When CrB-type NbB (space group Cmcm) (+2.25% biaxial strain parallel to (001), zero out-of-plane strain) is calculated with AM05, the average DOS within approximately ±0.2 eV of the Fermi level is 0.266 states/eV per atom and the mean carrier speed at the Fermi energy is 5.553 10⁵ m/s.

When NbS (space group P-6m2) is calculated with DFT (LDA), the average DOS within approximately ±0.2 eV of the Fermi level is 0.627 states/eV per atom and the mean carrier speed at the Fermi energy is 5.619 10⁵ m/s.

When Au3BiTe4 (space group I4/mmm) (using the In3BiTe4 cell parameters) is calculated with DFT (r2SCAN) (remark: doubtful), the average DOS within approximately ±0.2 eV of the Fermi level is 0.666 states/eV per atom.

We ran vdW-DF3-opt1 on YScAu2Cd2 (space group P4/mmm) (+3% biaxial strain in the (110) plane) and found that its average DOS within approximately ±0.2 eV of the Fermi level is 0.528 states/eV per atom.

We ran BEEF-vdW on Sn2Hg2SeTe3 (space group R-3m) (using the Pb2Hg2SeTe3 cell parameters) and found that its average DOS within approximately ±0.2 eV of the Fermi level is 0.362 states/eV per atom.

We ran DFT-PBEsol on La4IrSeS2 (space group P2/m) and found that its average DOS within approximately ±0.2 eV of the Fermi level is 0.735 states/eV per atom.

When ordered W0.625Mo0.375 (space group P4/mmm) is calculated with r2SCAN+SOC (remark: doubtful), the average DOS within approximately ±0.2 eV of the Fermi level is 0.394 states/eV per atom.

We ran DFT-PBEsol on TaCoNi2 (space group Amm2) and found that its average DOS within approximately ±0.2 eV of the Fermi level is 0.399 states/eV per atom.